crystal; symmetry; method; remark; formation energy [eV/atom]
tetragonal Ru2NiAl3; P4/mmm, tetragonal; PET-OMat-S (machine-learned potential); -; -0.67
orthorhombic Cu2SnGeO6; Pmm2, orthorhombic; TM; doubtful: it includes the strain energy of another functional's geometry; -1.12
monoclinic In7AlP4As4; Pm, monoclinic; revTPSS; doubtful: it includes the strain energy of another functional's geometry; -0.19
LaCuO3; P21/c; PBEsol; -; -1.97